DFT results

Q: What does DFT-HSE06 give for AmOCl (space group #129)?
A: The net magnetic moment is 2.00 μB/atom.

Task: estimate the DFT-r2SCAN result for HfPd (space group #129).
Answer: volume 18.2 Å³/atom

Task: estimate the WC result for NbIr3 (space group #194).
Answer: density of states within about 0.4 eV of the Fermi level 0.427 states/eV per atom

Task: estimate the DFT-r2SCAN result for Mo2SiP (space group #14) (2 + 2 superlattice).
Answer: volume 14.7 Å³/atom

Q: What does SevenNet-0 (machine-learned potential) give for Pt5Cd (space group Cmmm)?
A: The elastic Debye temperature is 182.6 K.

Q: What does DFT-PBEsol give for CrFeCoRu (space group Pmm2) (4 + 4 superlattice) (remark: doubtful)?
A: The density of states within about 0.4 eV of the Fermi level is 1.217 states/eV per atom, the spin polarisation near the Fermi level is 5.87 % and the largest spin moment on one atom is 1.590 μB.

Task: estimate the MN12-SX result for NaCaCl3 (space group #161).
Answer: calculated band gap 6.32 eV

Q: What does RPA@PBEsol give for Ti2CrCo (space group #123) (remark: doubtful: it includes the strain energy of another functional's geometry)?
A: The formation energy is -0.17 eV/atom.

Q: What does WC give for Ni2Pd2Si (space group #35) (2 + 2 superlattice)?
A: The density of states within about 0.4 eV of the Fermi level is 0.825 states/eV per atom.

Task: estimate the MS0 result for Ga2VPO8 (space group #81) (1 + 1 superlattice).
Answer: mean electron effective mass 2.94 m_e

Q: What does optB88-vdW give for MgHgCd2Se4 (space group #82) (1 + 1 superlattice)?
A: The mean electron effective mass is 0.06 m_e.

Q: What does DFT-r2SCAN give for La2CuAuIn2Ga4 (space group #25) (1 + 1 superlattice)?
A: The formation energy is -0.62 eV/atom.